r²SCAN+D3(BJ) predicts that a neutral Mo vacancy (next to 2 S and 4 Se) in Mo3VS6Se2 (Cm) (24-atom cell) (remark: doubtful: the cell, or its vacuum, may be too small for this result) has a density of states within about 0.4 eV of the Fermi energy of 0.395 states/eV per atom.